Simulation summary

Compound  Case  Theory  Remark  ΔG°(25 °C) [kJ mol⁻¹]
aqueous conversion of [Ce(C4H4O6)(H2O)6]⁺ (dodecahedral, doublet, ligand bound by 2 carboxyl O, protonated at alcohol O ×2) to [Ce(C4H4O6)(H2O)5]⁺ (dodecahedral, doublet, ligand bound by 1 alcohol OH and 2 carboxyl O, protonated at alcohol O and coordinated alcohol O)  balanced by liquid water; ligand, in any protonation state: L-tartrate  PBE0-D3(BJ)/SMD//B3LYP-D4 with no outer waters  not checked against measurements  0.3
aqueous conversion of [Ge(HPO4)(OH)4]²⁻ (trigonal bipyramidal, singlet, ligand bound by 1 phosphoryl O, protonated at phosphoryl O) to [Ge(HPO4)(OH)4(H2O)]²⁻ (octahedral, singlet, ligand bound by 1 phosphoryl O, protonated at phosphoryl O)  balanced by liquid water; ligand, in any protonation state: phosphate  r2SCAN-D4/SMD//B3LYP-D4 with no outer waters  not checked against measurements  21.6
aqueous conversion of [Zr(C3H4O3)(OH)2(H2O)3] (capped trigonal prismatic, singlet, ligand bound by 1 alcohol O and 1 carboxyl O) to [Zr(C3H5O3)(OH)3(H2O)] (octahedral, singlet, ligand bound by 1 alcohol OH and 1 carboxyl O, protonated at coordinated alcohol O)  balanced by liquid water; ligand, in any protonation state: L-lactate  ωB97M-V/SMD//B3LYP-D4 with 12 explicit outer waters and a learned potential's vibrations  not checked against measurements; unsure by about 10 kJ/mol  25.0
aqueous conversion of [La(NH3)(H2O)7]³⁺ (square antiprismatic, singlet) to [La(NH3)(H2O)9]³⁺ (bicapped square antiprismatic, singlet)  balancing H2O in the liquid state  ωB97M-V/SMD//B3LYP-D4 with no outer waters  not checked against measurements  20.6
aqueous conversion of [CuF(H2O)3] (tetrahedral, singlet) to [CuF(H2O)2] (T-shaped, singlet)  balancing H2O in the liquid state  ωB97M-V/SMD//B3LYP-D4 with 12 explicit outer waters and a learned potential's vibrations  not checked against measurements; unsure by about 10 kJ/mol  10.0
aqueous conversion of [Cd(CH2N5)(H2O)5]⁺ (distorted octahedral, singlet, ligand bound by 1 ring N) to [Cd(CH2N5)(H2O)4]⁺ (square pyramidal, singlet, ligand bound by 1 ring N)  balanced by liquid water; ligand, in any protonation state: 5-aminotetrazolate  ωB97M-V/SMD//B3LYP-D4 with no outer waters  not checked against measurements  7.1
aqueous conversion of [Ru(C4H13N3)(H2O)3]³⁺ (octahedral, doublet, ligand bound by 3 amine N) to [Ru(C4H14N3)(OH)(H2O)3]³⁺ (octahedral, doublet, ligand bound by 2 amine N, protonated at amine N)  balanced by liquid water; ligand, in any protonation state: diethylenetriamine  LC-ωPBE-D3(BJ)/SMD//B3LYP-D4 with no outer waters  not checked against measurements  21.7
aqueous conversion of [Ni(P2O7)(H2O)4]²⁻ (octahedral, triplet, ligand bound by 2 phosphoryl O) to [Ni(P2O7)(H2O)5]²⁻ (octahedral, triplet, ligand bound by 1 phosphoryl O)  balanced by liquid water; ligand, in any protonation state: pyrophosphate  PBE0-D3(BJ)/SMD//B3LYP-D4 with no outer waters  not checked against measurements  24.8
the aqueous conversion of [Cu(HO2)(OH)(H2O)3] (square pyramidal, doublet, ligand bound by 1 O, protonated at O) to [Cu(HO2)(OH)(H2O)2] (square planar, doublet, ligand bound by 1 O, protonated at O)  balanced by liquid water; ligand, in any protonation state: peroxide  LC-ωPBE-D3(BJ)/SMD//B3LYP-D4 with no outer waters  not checked against measurements  -4.5
aqueous conversion of [Ce(SO4)2(H2O)5] (distorted capped square antiprismatic, singlet, ligand bound by 4 sulfuryl O) to [Ce(SO4)2(H2O)4] (dodecahedral, singlet, ligand bound by 4 sulfuryl O)  balanced by liquid water; ligand, in any protonation state: sulfate  r2SCAN-D4/SMD//B3LYP-D4 with no outer waters  not checked against measurements  8.4
the aqueous conversion of [Ru(HO2)(H2O)5]³⁺ (octahedral, triplet, ligand bound by 1 O, protonated at O) to [Ru(HO2)(H2O)5]³⁺ (octahedral, singlet, ligand bound by 1 O, protonated at O)  ligand, in any protonation state: peroxide  LC-ωPBE-D3(BJ)/SMD//B3LYP-D4 with no outer waters  not checked against measurements; a structure keeps a stray imaginary mode; a ligand is largely a radical, so the oxidation state is only formal  42.0
aqueous conversion of [Hg(C3H4N2)(H2O)5]²⁺ (distorted octahedral, singlet, ligand bound by 1 ring N, protonated at ring N) to [Hg(C3H4N2)(H2O)2]²⁺ (T-shaped, singlet, ligand bound by 1 ring N, protonated at ring N)  balanced by liquid water; ligand, in any protonation state: imidazole  LC-ωPBE-D3(BJ)/SMD//B3LYP-D4 with no outer waters  not checked against measurements  -9.3
aqueous conversion of [Zn(C3H4N2)(OH)(H2O)3]⁺ (trigonal bipyramidal, singlet, ligand bound by 1 ring N, protonated at ring N) to [Zn(C3H4N2)(OH)(H2O)2]⁺ (tetrahedral, singlet, ligand bound by 1 ring N, protonated at ring N)  balanced by liquid water; ligand, in any protonation state: pyrazole  PBE0-D3(BJ)/SMD//B3LYP-D4 with no outer waters  not checked against measurements  -3.1
aqueous conversion of [Fe(C2H3O3)(H2O)4]²⁺ (octahedral, sextet, ligand bound by 1 alcohol O and 1 carboxyl O, protonated at carboxyl O) to [Fe(C2H3O3)(H2O)4]²⁺ (octahedral, sextet, ligand bound by 1 alcohol OH and 1 carboxyl O, protonated at coordinated alcohol O)  ligand, in any protonation state: glycolate  PBE0-D3(BJ)/SMD//B3LYP-D4 with no outer waters  not checked against measurements  5.1
the aqueous conversion of [Y(H3SiO4)(H2O)7]²⁺ (dodecahedral, singlet, ligand bound by 1 O, protonated at O ×3) to [Y(H3SiO4)(H2O)8]²⁺ (tricapped trigonal prismatic, singlet, ligand bound by 1 O, protonated at O ×3)  balanced by liquid water; ligand, in any protonation state: silicate  ωB97M-V/SMD//B3LYP-D4 with no outer waters  not checked against measurements  28.2
aqueous conversion of [Cd(C2O4)(H2O)4] (octahedral, singlet, ligand bound by 2 carboxyl O) to [Cd(C2O4)(H2O)3] (trigonal bipyramidal, singlet, ligand bound by 2 carboxyl O)  balanced by liquid water; ligand, in any protonation state: oxalate  LC-ωPBE-D3(BJ)/SMD//B3LYP-D4 with no outer waters  not checked against measurements  1.4
aqueous conversion of [Fe(C2H6O7P2)(H2O)4] (octahedral, quintet, ligand bound by 2 phosphoryl O, protonated at alcohol O and phosphoryl O ×2) to [Fe(C2H6O7P2)(H2O)3] (octahedral, quintet, ligand bound by 1 alcohol OH and 2 phosphoryl O, protonated at coordinated alcohol O and phosphoryl O ×2)  balanced by liquid water; ligand, in any protonation state: 1-hydroxyethane-1,1-diphosphonate  PBE0-D3(BJ)/SMD//B3LYP-D4 with no outer waters  not checked against measurements  5.3
the aqueous conversion of [In(C2H3N3)(H2O)5]³⁺ (octahedral, singlet, ligand bound by 1 ring N, protonated at ring N) to [In(C2H3N3)(H2O)6]³⁺ (pentagonal bipyramidal, singlet, ligand bound by 1 ring N, protonated at ring N)  balanced by liquid water; ligand, in any protonation state: 1,2,3-triazole  ωB97M-V/SMD//B3LYP-D4 with 12 explicit outer waters and a learned potential's vibrations  not checked against measurements; unsure by about 10 kJ/mol  36.0
aqueous conversion of [MoO3Cl]⁻ (tetrahedral, singlet) to [MoO2Cl(OH)2(H2O)]⁻ (octahedral, singlet)  balancing H2O in the liquid state  ωB97M-V/SMD//B3LYP-D4 with 12 explicit outer waters and a learned potential's vibrations  not checked against measurements; unsure by about 10 kJ/mol  3.0
the aqueous conversion of [Ce(C2HO4)(H2O)7]²⁺ (capped square antiprismatic, doublet, ligand bound by 2 carboxyl O, protonated at carboxyl O) to [Ce(C2HO4)(H2O)6]²⁺ (dodecahedral, doublet, ligand bound by 2 carboxyl O, protonated at carboxyl O)  balanced by liquid water; ligand, in any protonation state: oxalate  ωB97M-V/SMD//B3LYP-D4 with no outer waters  not checked against measurements  -4.6
the aqueous conversion of [Si(H2SiO4)(H3SiO4)(OH)2]⁻ (tetrahedral, singlet, ligand bound by 2 O, protonated at O ×5) to [SiO(H3SiO4)2(OH)]⁻ (tetrahedral, singlet, ligand bound by 2 O, protonated at O ×6)  balanced by liquid water; ligand, in any protonation state: silicate  ωB97M-V/SMD//B3LYP-D4 with 12 explicit outer waters and a learned potential's vibrations  not checked against measurements; unsure by about 10 kJ/mol  25.0
aqueous conversion of [In(C2H7O7P2)(H2O)4]²⁺ (octahedral, singlet, ligand bound by 2 phosphoryl O, protonated at alcohol O and phosphoryl O ×3) to [In(C2H7O7P2)(H2O)5]²⁺ (octahedral, singlet, ligand bound by 1 phosphoryl O, protonated at alcohol O and phosphoryl O ×3)  balanced by liquid water; ligand, in any protonation state: 1-hydroxyethane-1,1-diphosphonate  ωB97M-V/SMD//B3LYP-D4 with no outer waters  not checked against measurements  8.0
aqueous conversion of [Ba(C6H5O7)(H2O)5]⁻ (dodecahedral, singlet, ligand bound by 1 alcohol OH and 2 carboxyl O, protonated at coordinated alcohol O) to [Ba(C6H5O7)(H2O)7]⁻ (capped square antiprismatic, singlet, ligand bound by 2 carboxyl O, protonated at alcohol O)  balanced by liquid water; ligand, in any protonation state: citrate  ωB97M-V/SMD//B3LYP-D4 with 12 explicit outer waters and a learned potential's vibrations  not checked against measurements; unsure by about 10 kJ/mol  5.0
aqueous conversion of [Co(C2H4NO2)(OH)(H2O)3] (octahedral, quartet, ligand bound by 1 amine N and 1 carboxyl O) to [Co(C2H4NO2)(OH)(H2O)] (tetrahedral, quartet, ligand bound by 1 amine N and 1 carboxyl O)  balanced by liquid water; ligand, in any protonation state: glycinate  LC-ωPBE-D3(BJ)/SMD//B3LYP-D4 with no outer waters  not checked against measurements  -11.5
the aqueous conversion of [YF2(H2O)6]⁺ (dodecahedral, singlet) to [YF2(H2O)7]⁺ (capped square antiprismatic, singlet)  balanced by liquid water  ωB97M-V/SMD//B3LYP-D4 with no outer waters  not checked against measurements  19.4
aqueous conversion of [Cu(SO4)(OH)(H2O)3]⁻ (square pyramidal, doublet, ligand bound by 1 sulfuryl O) to [Cu(SO4)(OH)(H2O)2]⁻ (square planar, doublet, ligand bound by 1 sulfuryl O)  balanced by liquid water; ligand, in any protonation state: sulfate  PBE0-D3(BJ)/SMD//B3LYP-D4 with no outer waters  not checked against measurements  3.9
aqueous conversion of [Hf(NO3)(OH)3(H2O)3] (capped octahedral, singlet, ligand bound by 1 O) to [Hf(NO3)(OH)3(H2O)2] (octahedral, singlet, ligand bound by 1 O)  balanced by liquid water; ligand, in any protonation state: nitrate  ωB97M-V/SMD//B3LYP-D4 with no outer waters  not checked against measurements  -19.0
aqueous conversion of [MoO3(C2O4)]²⁻ (distorted trigonal bipyramidal, singlet, ligand bound by 2 carboxyl O) to [MoO2(C2O4)(OH)2]²⁻ (octahedral, singlet, ligand bound by 2 carboxyl O)  balanced by liquid water; ligand, in any protonation state: oxalate  PBE0-D3(BJ)/SMD//B3LYP-D4 with no outer waters  not checked against measurements  21.6
aqueous conversion of [VO2(H3PO4)(H2O)3]⁺ (octahedral, singlet, ligand bound by 1 phosphoryl O, protonated at phosphoryl O ×3) to [VO(H2PO4)(OH)(H2O)3]⁺ (octahedral, singlet, ligand bound by 1 phosphoryl O, protonated at phosphoryl O ×2)  balanced by liquid water; ligand, in any protonation state: phosphate  ωB97M-V/SMD//B3LYP-D4 with 12 explicit outer waters and a learned potential's vibrations  not checked against measurements; unsure by about 10 kJ/mol; a species often fell apart among outer waters  1.0
aqueous conversion of [Ce(OH)2(H2O)5]⁺ (capped octahedral, doublet) to [Ce(OH)2(H2O)4]⁺ (octahedral, doublet)  balancing H2O in the liquid state  ωB97M-V/SMD//B3LYP-D4 with 12 explicit outer waters and a learned potential's vibrations  not checked against measurements; unsure by about 10 kJ/mol  9.0
aqueous conversion of [SrCl(OH)(H2O)5] (distorted pentagonal bipyramidal, singlet) to [SrCl(OH)(H2O)3] (trigonal bipyramidal, singlet)  balancing H2O in the liquid state  r2SCAN-D4/SMD//B3LYP-D4 with no outer waters  not checked against measurements  24.2
the aqueous conversion of [SiO(OH)3]⁻ (tetrahedral, singlet) to [Si(OH)5]⁻ (trigonal bipyramidal, singlet)  balanced by liquid water  PBE0-D3(BJ)/SMD//B3LYP-D4 with no outer waters  not checked against measurements  18.6